First-principles data

hexagonal Ag$_2$Pd$_6$Ge [#189] by r2SCAN -> number of 4d electrons per palladium atom in filled states 9.4, mean energy of the filled palladium 4d states measured from the Fermi level -2.46 eV, number of 4d electrons per silver atom in filled states 9.8, mean energy of the filled silver 4d states measured from the Fermi level -4.31 eV, number of 4s electrons per germanium atom in filled states 1.4, mean energy of the filled germanium 4s states measured from the Fermi level -9.62 eV
BaPt3Ge3 [Pm-3n] by r2SCAN -> number of 4p electrons per germanium atom in filled states 2.8, mean energy of the filled germanium 4p states measured from the Fermi level -3.72 eV
tetragonal Pt$_9$FeHf$_2$ [#123] by r2SCAN -> number of 5d electrons per hafnium atom in filled states 2.9, mean energy of the filled hafnium 5d states measured from the Fermi level -4.00 eV, number of 3d electrons per iron atom in filled states 6.3, mean energy of the filled iron 3d states measured from the Fermi level -4.44 eV, number of 5d electrons per platinum atom in filled states 9.0, mean energy of the filled platinum 5d states measured from the Fermi level -3.71 eV
tetragonal ZnPt$_{12}$Sb$_3$ [#123] by r2SCAN -> number of 5d electrons per platinum atom in filled states 9.1, mean energy of the filled platinum 5d states measured from the Fermi level -3.66 eV, number of 3d electrons per zinc atom in filled states 10, mean energy of the filled zinc 3d states measured from the Fermi level -7.45 eV, number of 5s electrons per antimony atom in filled states 1.7, mean energy of the filled antimony 5s states measured from the Fermi level -10.64 eV